First-principles data

[r2SCAN ΔSCF on r2SCAN+rVV10 geometries] Cu(111) (clean surface), Cl atom (bonded to 3 Cu of the surface) of reacted SiCl2 (split into ClSi (on Cu) and Cl (on Cu)), 1.14 nm⁻² coverage (remark: its lab check passed, but had no case like this; other products may be lower): Fermi-referenced Cl 2p3/2 XPS binding energy calibrated to a single measured peak = 198.33 eV
[HSE06//r2SCAN+rVV10] single layer of MoS2 in which 5.7 S per nm² have been exchanged for Cl, reaction S(surface) + HCl(g) + 1/2 H2(g) → Cl(surface) + H2S(g), periodic surface cell, 1.40 nm² in area (remark: not checked against measurements; a rebuilt layer, which a real surface needn't reach): mean energy change of the reaction on going from zero to this coverage = 1.55 eV, mean reaction energy between 2.9 nm⁻² and this coverage = 1.38 eV
[r2SCAN-D4//ωB97M-V] gas-phase reaction SnCl2 + H2O → SnCl(OH) + HCl (remark: not checked against measurements; the saddle lies below the separated products; the barrier from the reactants' complex may be much higher): one-step barrier height in enthalpy at 298 K with respect to the free reactants = 15.3 kJ mol⁻¹
[PBE0-D4//rev-vdW-DF2] solid Cu(C8H13N2)2 (C8H13N2 has SMILES CN=C(C)C=C1CCC[N-]1), molecular crystal, space group Pbca, 8 formula units per primitive cell, an ordered model of a disordered crystal (remark: the same calculation in rev-vdW-DF2 missed its lab check on differences between like compounds): electronic sublimation energy (no vibrational corrections) = 127.8 kJ mol⁻¹, sublimation enthalpy at 298 K from the static energy with a −2RT correction = 122.9 kJ mol⁻¹, change in D4 dispersion energy on sublimation (static, gas minus crystal) = 140.6 kJ mol⁻¹
[optB88-vdW//rev-vdW-DF2] decomposition of surface-bound HCOOH to surface-bound HCOO and hydrogen adatom on Ir(211) (remark: not checked against measurements): ΔrE for separately adsorbed species = -1.18 eV
[r2SCAN+rVV10] Pca2₁ HfO2 with Al on 6.25% and Ta on 6.25% of the cation sites, (001) growth plane, 0% biaxial strain, disorder represented by a single quasi-random Hf28Al2Ta2O64 supercell: crystal volume per cation-sublattice site = 32.71 Å3, mean polar shift of the anions from ideal fluorite positions = 0.257 Å, mean in-plane stress (tensile positive) = 0.0 GPa
[BEEF-vdW on rescaled rev-vdW-DF2 geometries] one B dopant at a first-layer W lattice site of the W(100) slab, off-site relaxation of B (remark: the same calculation in rev-vdW-DF2 missed its lab check on pure metals): substitution energy of B for W (B referenced to gas-phase BH3 minus 3/2 H2, W to solid W) = -1.53 eV, segregation energy relative to the equivalent site 4.6 Å below the surface (negative if this site is favored) = -3.71 eV
[PBE0-D3(BJ)//ωB97X-D3(BJ)] the gas-phase dissociative ionization e⁻ + SiH2(iBu) → SiH2⁺ + iBu + 2 e⁻ (remark: not checked against measurements): thermochemical onset at 0 K = 11.71 eV
[r2SCAN+rVV10 with PBEsol's Born charges and ε∞] perovskite-type SrTiO3, (110) film at -3% biaxial strain, space group Imm2, pseudocubic axes a ≤ b, single domain at 0 K and fixed strain (remark: this method missed its lab check; a very soft mode makes the permittivity uncertain normal to the film; functionals disagree on whether it's polar; the cell is polar, so this may be a frozen ferroelectric's response; omits the quantum motion that keeps real SrTiO3 non-polar): ⟨εs⟩ = 314, out-of-plane static dielectric constant = 580, total (electronic + ionic) dielectric constant along a = 433, static relative permittivity along the b axis = 434, static k value in the c direction = 74.2
[optB88-vdW//r2SCAN+rVV10] a-Si2N2O with NH2, OH and NH surface densities of 1.7, 3.4 and 3.4 nm⁻², reaction N-H* + GeH4 → N-GeH3* + H2, 1.18 nm² of surface per supercell (remark: not checked against measurements; its edge-sharing tetrahedra may be unusually reactive; one patch of a glass that a learned potential made; the slab has a lower form): energy change of reaction from isolated reactants to adsorbed products = -0.09 eV, reaction energy to the fully separated products, referenced to the separated reactants = -0.02 eV, reaction energy for desorption of the gaseous product = 0.07 eV
[DFT-HSE06] β-Si3N4 [P63/m], C on Si's site next to interstitial H, charge 0, spin 1/2, about Cs symmetry, nucleus: Si with 4 N at 1.73 Å, 4.87 Å from the atom with the most spin, mean of 2 alike (remark: this charge is never the stable one): net unpaired spin inside the atomic Voronoi polyhedron = 0.001 electrons
[DFT-HSE06] substitutional chlorine impurity (Cl_O) in an amorphous oxide of In and Zn in the atomic ratio 2:1, on a fourfold O site with Zn (2.07, 2.10 Å) and In (2.17, 2.32 Å) neighbors in the pristine host, Fermi energy at the conduction band edge, with respect to ½Cl2 and ½O2 (remark: a learned potential made the glass; not checked against measurements; one site in one model; includes a lasting rearrangement of the glass): defect formation energy, q = -1 = 3.71 eV